AgCd<sub>2</sub>AlTe<sub>4</sub> (I-42m), +3% equibiaxial strain in (001); HSE06 hybrid DFT; softest optical mode frequency at q = 0 (negative if unstable): 35.77 cm^-1
ZrAgCu4 (F-43m); EAM (force field) (remark: without LO-TO splitting); maximum zone-center phonon frequency (no LO-TO splitting): 357 cm^-1
CuC2P3 (Cmcm); r2SCAN+D3(BJ); enthalpy of formation: 0.8 eV/atom
Sr<sub>3</sub>TiSn<sub>2</sub>O<sub>9</sub> (P-3m1); LDA+U; volume: 13 Å^3/atom
InGa3Sb4 (Pmm2); PET-OMat-S (machine-learned potential); enthalpy of formation: -0.1 eV/atom
V<sub>2</sub>Te (P4/nmm); HSE06+D3(BJ); volume: 16 Å^3/atom
Ni<sub>2</sub>Si (dinickel silicide) (P-62m); DFT (PBEsol); electron-phonon resistivity at 300 K: 13 μΩ cm; vs measured: Ni2Si (orthorhombic, Pnma): resistivity 25 μΩ cm (approximate)
Al<sub>2</sub>CTe (I-42d); DFT (PBEsol); elastic stiffness constant C<sub>13</sub>: 77.65 GPa; elastic stiffness constant C<sub>33</sub>: 123.1 GPa; elastic stiffness constant C<sub>44</sub>: 80.06 GPa; Voigt-Reuss-Hill Poisson ratio ν<sub>VRH</sub>: 0.264; speed of sound (longitudinal, polycrystalline): 6.162 km s⁻¹; isotropic aggregate V<sub>S</sub>: 3.491 km s⁻¹
PNSe (P3<sub>2</sub>); DFT (PBEsol) (remark: without LO-TO splitting); maximum zone-center phonon frequency (no LO-TO splitting): 1147 cm^-1
TiGa<sub>2</sub>Al (I-4m2); DFT (PBEsol); volume: 15 Å^3/atom
ZnP<sub>2</sub> (zinc diphosphide) (Pna2<sub>1</sub>); HSE06 hybrid DFT; computed band gap: 2.2 eV; vs measured: ZnP2 (β): band gap 1.6 eV (single crystal, direct, forbidden transition, E perpendicular to c, optical absorption)
ordered Ta<sub>0.5</sub>Nb<sub>0.5</sub>CoSi<sub>0.5</sub>Ge<sub>0.5</sub> (I-4); HSE06 hybrid DFT; volume: 15 Å^3/atom